Formula, Symmetry, Case, Method, Remark, Energy of substitution [eV]
Y3Pd8Au, "Cm, No. 8", "Ag dopant on a Pd site (AgPd) (site 4 of 4), substitution level 1/24", AM05, doubtful: it includes the strain energy of another functional's geometry, 0.6
MgPtAgGa, "F-43m, No. 216", "In dopant on a Mg site (InMg), substitution level 1/8", HSE06 hybrid DFT, doubtful, 0.9
2H-TaSe2, P63/mmc, "Nb substituting for Ta, 1 in 8", r²SCAN+D3(BJ), "doubtful: the cells may differ in a second way, such as a distortion that only some of them made, so their differences needn't come from the stated change", -0.3
CdZn2S3, P63mc, "Mg substituting for Zn (site 2 of 2), 1 in 16", r²SCAN+D3(BJ), -, -1.4
MgIn2GeN4, "I-42m, No. 121", "Sb dopant on a Mg site (SbMg), substitution level 1/4", r²SCAN+rVV10, doubtful: it includes the strain energy of another functional's geometry, 5.3
SnPt2Se6, -, "Pb dopant on a Sn site (PbSn) in a sheet, substitution level 1/4", r²SCAN-L, doubtful: it includes the strain energy of another functional's geometry, 0.8
Al4PAs3, "Pmn2_1, No. 31", "Ti dopant on an Al site (TiAl) (site 3 of 4), substitution level 1/16", r2SCAN meta-GGA, -, 0.8
La2PdAs2, "P6_3/mmc, No. 194", "Ni dopant on a Pd site (NiPd), substitution level 1/6", r²SCAN+rVV10, -, 0.7